- pristine Mo(110) compared to a-HfO2 with a surface OH density of 6.7 per nm², initial uptake of tricarbonyl(cycloheptatriene)molybdenum with no inhibitor, precursor supplied at 10 Pa: transition-state theory on rev-vdW-DF2//r²SCAN+rVV10 (no better than guessing on published processes) (remark: this method missed its lab check on sticking probabilities; first steps on ideal surfaces, not a film's selectivity; one patch of a glass that a learned potential made; the limits are for a further step that takes 1 s or no time; this approach missed its lab check on selectivity; uptake on HfO2 may be too low; uptake on Mo(110) may be too high) lower bound on the orders of magnitude by which uptake is faster on Mo(110) than on HfO2 at 250 °C 13.5, lower bound on the orders of magnitude by which uptake is faster on Mo(110) than on HfO2 at 350 °C 12.4, upper limit of log10 of the uptake rate on Mo(110) over that on HfO2 at 250 °C 15.3, upper limit of log10 of the uptake rate on Mo(110) over that on HfO2 at 350 °C 13.9